First-principles data

formula & space group & case & theory & net magnetic moment μ [μB/atom] \\
\hline
strontium nickel molybdenum oxide (Sr2NiMoO6) & I4/m, tetragonal & uniaxial strain ε = +3% along [100] & r2SCAN & 0.20 \\
VCuI2F & C2/m & at 6 GPa & PBEsol & 0.00 \\